According to r²SCAN shifted to the HSE06 gap, Ti2Pd2InSb in I-42d, no. 122 has a refractive index at long wavelengths of 4.71, an electronic permittivity of 22.2, a refractive index at 589 nm of 3.93, a birefringence at long wavelengths of 0.003, a birefringence at 589 nm of 0.249 and an onset of direct absorption at 1 per μm of 0.98 eV.
At the r²SCAN+U shifted to the HSE06 gap level, GaHfMoO6 in P42nm shows a refractive index at long wavelengths of 2.33, an electronic permittivity of 5.44, a refractive index at 589 nm of 2.49, a birefringence at long wavelengths of 0.062, a birefringence at 589 nm of 0.044 and an onset of direct absorption at 1 per μm of 2.36 eV.
At the r²SCAN shifted to the HSE06 gap level, Na5TbW4O16 in I41/a, no. 88 shows a refractive index at long wavelengths of 1.83, an electronic permittivity of 3.37, a refractive index at 589 nm of 1.87, a birefringence at long wavelengths of 0.004, a birefringence at 589 nm of 0.004 and a Abbe number of 39.
At the r²SCAN+U shifted to the HSE06 gap level, Li3Sr2MoO6 in C2/m, no. 12 shows a refractive index at long wavelengths of 1.98, an electronic permittivity of 3.94, a refractive index at 589 nm of 2.04, a birefringence at long wavelengths of 0.086, a birefringence at 589 nm of 0.068 and an onset of direct absorption at 1 per μm of 2.07 eV.
At the r²SCAN shifted to the HSE06 gap level, Ba3CeRu2O9 in P63/mmc shows a refractive index at long wavelengths of 2.61, an electronic permittivity of 6.81, a refractive index at 589 nm of 2.35, a birefringence at long wavelengths of 0.382, a birefringence at 589 nm of 0.694 and an onset of direct absorption at 1 per μm of 1.58 eV.
At the r²SCAN shifted to the HSE06 gap level, weberite-type Ca2Sb2O7 shows a refractive index at long wavelengths of 1.85, an electronic permittivity of 3.44, a refractive index at 589 nm of 1.88, a birefringence at long wavelengths of 0.012, a birefringence at 589 nm of 0.012 and a Abbe number of 42.
At the r²SCAN+rVV10 shifted to the HSE06 gap level, Sr2CaMgSe4 in P2/m, no. 10 shows a refractive index at long wavelengths of 2.26, an electronic permittivity of 5.12, a refractive index at 589 nm of 2.38, a birefringence at long wavelengths of 0.007, a birefringence at 589 nm of 0.010 and a Abbe number of 15.
According to r²SCAN+rVV10 shifted to the HSE06 gap, GaPSe3S in P1, no. 1 has a refractive index at long wavelengths of 2.55, an electronic permittivity of 6.49, a refractive index at 589 nm of 2.72, a birefringence at long wavelengths of 0.092, a birefringence at 589 nm of 0.095 and an onset of direct absorption at 1 per μm of 3.17 eV.